Simulation summary

| Compound | Space group | Case | Functional | Remark | a_iso(⁶⁷Zn) [MHz] | b(⁶⁷Zn) (hyperfine convention A∥ = a + 2b) [MHz] |
|---|---|---|---|---|---|---|
| wurtzite zinc monoxide | P6_3mc | Al_Zn-V_Zn complex, charge +1, spin 1, about Cs symmetry, nucleus: Zn with 4 O at 1.94 to 2.00 Å, 2.0 Å from the atom with the most spin, mean of 2 alike, the higher in isotropic coupling's size of 2 such | HSE06 | the isotropic part lacks core polarization | -10.0 | -1.00 |
| InGaZnO4 | P2/m | Zn on Ga's site next to Zn on Ga's site, Ga and Zn ordered in rows, charge -1, spin 1/2, about Cs symmetry, nucleus: Zn with 4 O at 1.96 to 2.00 Å, 2.0 Å from the atom with the most spin | HSE06 | the isotropic part lacks core polarization | -17.6 | -1.26 |